Calculated properties

CaAg$_5$In (I$\bar{4}$m2) by LAK → formation energy -0.1 eV atom⁻¹
ordered Cd$_{0.75}$Zn$_{0.25}$Te$_{0.75}$S$_{0.25}$ (Pmm2), [001] axis strained uniaxially by +1% by r2SCAN → cell volume per atom 31 Å³ per atom
BaCuAs$_2$ (Cmcm) by r2SCAN → cell volume per atom 23 Å³ per atom
Ni$_2$Cu$_3$ (C2/m) by r2SCAN+rVV10 → formation energy 0.0 eV atom⁻¹
TaCu$_3$ (Pm$\bar{3}$m) by OFR2 → formation energy 0.4 eV atom⁻¹
ordered GaSb$_{0.75}$P$_{0.25}$ (P$\bar{4}$3m) by HSE06 → formation energy -0.3 eV atom⁻¹
Sr$_2$LaTaO$_6$ (C2/m) by r2SCAN → average electronic part of the relative permittivity 4.100, directionally averaged long-wavelength refractive index 2.025
AlPS2Te2 (P1) by mTASK (remark: doubtful) → direction-averaged hole mass m$_h$ (harmonic mean) 1.004 m₀
Sn$_2$GaO (R3m) by PBEsol → formation energy -0.4 eV atom⁻¹
ordered Cs$_{0.5}$Rb$_{0.5}$PbI$_3$ (Pmn2$_1$) by HLE17 → average electron effective mass 0.69 m₀
LuRhH$_6$ (R$\bar{3}$m) by PBEsol → single-crystal elastic constant C13 52.46 GPa, single-crystal elastic constant C33 142.8 GPa, single-crystal elastic constant C44 39.00 GPa, Poisson's ratio (Voigt–Reuss–Hill average) 0.263, polycrystalline P-wave velocity 4.493 km s⁻¹, aggregate shear-wave velocity V$_S$ 2.547 km s⁻¹
Sn$_3$C (P$\bar{3}$m1) by LDA → formation energy 0.6 eV atom⁻¹
GaAl$_2$NP$_2$ (P3m1), +1% biaxial strain in (0001), no Poisson relaxation by HSE06 → computed E$_g$^dir 0.877 eV, strain energy E$_s$ 1.857 meV/atom, average in-plane stress (σ$_{xx}$ + σ$_{yy}$)/2 (tensile > 0) 2.442 GPa
ordered Mg$_{0.5}$Cd$_{0.5}$Se$_{0.5}$Te$_{0.5}$ (R3m), lattice fixed to that of MgZnSeTe by BEEF-vdW → computed E$_g$^dir 1.183 eV
K3VSe4 (I-43m) by TM → computed energy band gap 1.2 eV
AgCuGa4 (P4/mmm) by r2SCAN → a 4.068 Å, theoretical density 7.130 g/cm3, avg. NN distance r$_{NN}$ 2.514 Å